Calculated properties

hydroxylated α-Al₂O₃(0001) (5.1 terminal OH/nm², 5.1 bridging OH/nm²), reacted SiMe3Cl (split into C3H9Si (on O) and Cl (on Al)), coverage = 0.73/nm2
functional: r2SCAN on r2SCAN+rVV10 geometries
remark: other products may be lower
ΔVL on adsorption with respect to the adsorbate-free substrate: -0.95 eV

α-cristobalite SiO2(101) with 4.9 NH2 per nm², etch step (*O)3Si(NH2) + HCl(g) → (*O)3SiCl + NH3(g) (HCl replacing NH2), 1.63 nm² cell
functional: transition-state theory on HSE06-D3(BJ)//r2SCAN+rVV10 with a CCSD(T) cluster correction
remark: r2SCAN+rVV10 missed its lab check on barriers; a higher saddle may lie on the way; a lower path may exist; the saddle covers only a later part of the step; the surface is metastable, as it has a lower form
log10 of the reaction rate per free site in s⁻¹ from the gas phase at 1 Torr and 25 °C: -9.1
log10 of the reaction rate per free site in s⁻¹ from the gas phase at 1 Torr and 250 °C: -4.0
log10 of the reaction rate per free site in s⁻¹ from the gas phase at 1 Torr and 600 °C: -1.3

amorphous Ga-Zn oxide (Ga:Zn = 5:1), Ga atom (bonded to 4 O at 1.82 to 1.88 Å) (the lower in coupling of 2 such), defect-free, quenched sample 5
functional: r2SCAN
remark: such values missed their lab check; a learned potential made the glass
⁷¹Ga NMR quadrupolar coupling parameter C_Q: -8.9 MHz
electric field gradient asymmetry parameter: 0.62

Mo/o-ZrO₂/Mo stack in short circuit ((001)-oriented Pca2_1 film, (110)-oriented metal), 8 cation planes thick, bcc Mo strained to fit the film, abrupt single-domain model, polarization counted from cubic fluorite, with 1/2 H added for each outermost cation at its top interface, at the bottom electrode
functional: LDA on r2SCAN+rVV10 geometries
remark: the same calculation in r2SCAN+rVV10 missed its lab check; includes any change in the interface's bonding
switching-induced shift of the electron injection barrier (P away from minus toward the electrode): 0.01 eV

the reaction SiBr3* → SiBr2* + Br* on Mo/Si-terminated tetragonal MoSi2(110)
functional: RPBE//rev-vdW-DF2
remark: not checked against measurements
surface reaction energy ΔE, each adsorbate in its own cell: -0.30 eV

HF-induced Si–Si bond breaking in the water-solvated silicon model cluster SiH₃-SiH₃, direct path (no adduct), 1 extra explicit water, 1 M etchant
functional: r2SCAN-D4/SMD//B3LYP-D4
remark: this method missed its lab check
free energy of the pre-reaction complex with respect to the isolated reactants at 25 °C: 26.3 kJ/mol
product-complex free energy at 25 °C, referenced to the free reactants: -57.1 kJ/mol

reactant complex of the gas-phase insertion Si(CH3)3(N(CH3)2) + SiHCl → CH3N(CH3)Si(CH3)2SiHClCH3, multiplicity = 1
functional: PBE0-D3(BJ)//ωB97X-D3(BJ)
remark: not checked against measurements
H − H(separated reactants) at 298 K: -126.1 kJ/mol

CoSi2 (Fm-3m), O trapped at a vacancy of Si, O next to 1 Si and 2 Co, including the vacancy's formation, O taken from O2 gas, removed Si referred to the pure element
functional: r2SCAN+rVV10 on rescaled r2SCAN geometries
remark: not checked against measurements
solution energy without ZPE correction: 0.89 eV
ZPE-corrected solution energy (ZPE from r2SCAN): 0.93 eV

H + Nb(CH₃)₃Cl₂ → H₂ + Nb(CH₂)(CH₃)₂Cl₂ (abstraction, gas phase)
functional: PW6B95-D3(BJ)//ωB97X-D3(BJ)
remark: the same calculation in ωB97M-V missed its lab check on activation energies
ΔH‡ (298 K, doublet path, vs. separated reactants): 13.7 kJ/mol

O3≡Si• dangling bond near the SiO₂/Si(110) interface, 4.3 Å into the amorphous SiO2 from interface 2, total charge 0, reaction: Si• + HCl → Si-Cl + H
functional: r2SCAN
remark: one path at one site in one model; not checked against measurements
reaction energy for infinitely separated reactants and products: -0.22 eV

amorphous In-Ga-Zn oxide (In:Ga:Zn = 1:2:1), O atom (neighbours Ga at 1.83 Å (which has 4 O), Ga at 1.95 Å (6 O), Zn at 1.98 Å (5 O)), defect-free, quenched sample 8, 1 eV broadening, energy scale calibrated to ZnO's measured peak
functional: r2SCAN with half a core hole
remark: such values missed their lab check; a learned potential made the glass
onset energy of the oxygen K-edge NEXAFS spectrum at the 0.25 Mb level: 531.85 eV
center of gravity of the O K-edge absorption from 528 to 548 eV: 539.31 eV
O K-edge NEXAFS peak position (1st of 3): 535.1 eV
O K-edge XAS peak position (peak 2 of 3): 541.0 eV
energy of the 3rd of 3 absorption maxima at the oxygen K edge: 547.0 eV

HF₂⁻ attack on an YF₂(H₂O)-OY(OH)₂(H₂O) cluster representing Y₂O₃ with Y–O bond rupture in aqueous medium, extra explicit waters: 3, etchant: 1 M, path: new group binds to the metal first
functional: B3LYP-D4/C-PCM
remark: this method missed its lab check; another path, with a much lower barrier, may be taken instead; the metal has fewer neighbors than in many solids, so may react far more easily than its film; the metal may hold too few waters; ωB97M-V's barriers on metals are below measured ones; forms with a further bridge, which can be much lower, were left out
free energy difference at 25 °C between the two points that fix the ωB97M-V barrier (upper minus lower): 34.0 kJ/mol

2×1-reconstructed (100) face of silicon with one hydrogen atom chemisorbed on every dimer atom, band of the twist of CH2 bonded to C and Si (mixed with the rock of CH3 bonded to C; the lower in wavenumber of 2 such; one mode per cell) at the reacting site after the step Si-H* + Si(nPr)Cl3 → Si-Si(nPr)Cl2* + HCl, cell covering 1.2 square nanometres
functional: rev-vdW-DF2
remark: not checked against measurements; the product may have lower forms
IR intensity per cell with the field normal to the surface: 4.2 km/mol

cubic Y₂O₃ (Ia-3, cubic), O–O complex (Oᵢ–Oᵢ), charge +1, spin 1/2, about C1 symmetry, nucleus: O with 4 Y at 2.21 to 2.33 Å, 2.88 Å from the atom with the most spin
functional: HSE06
isotropic ¹⁷O hyperfine constant A_iso: -3.51 MHz
anisotropic ¹⁷O hyperfine coupling constant b (A∥ = a + 2b): -3.49 MHz
¹⁷O nuclear quadrupole coupling e²Qq/h: -0.93 MHz
asymmetry parameter η: 0.34
Voronoi spin population of the atom: 0.018 electrons
Ns↑ − Ns↓ in the atom's PAW sphere: 0.001 electrons

zircon-type HfSiO₄, Ti–Si complex (Ti_Hf–Si_Hf), charge -1, spin 1/2, about Cs symmetry, nucleus: Si with 4 O at 1.63 to 1.65 Å, 3.12 Å from the atom with the most spin
functional: r2SCAN on HSE06 geometries
Voronoi spin population of the atom: 0.001 electrons

Ta(NMe2)5 adsorbed on bare monoclinic HfO2(001), coverage 0.95 per nm², reacted: split into TaC8H24N4 (on Hf and O) and C2H6N (on Hf), 1 Ta-N bond opened
functional: rev-vdW-DF2//r2SCAN+rVV10
remark: not checked against measurements; the clean slab may have lower forms; other products may be lower
energy of reactive adsorption from the gas phase, negative for exothermic adsorption: -2.36 eV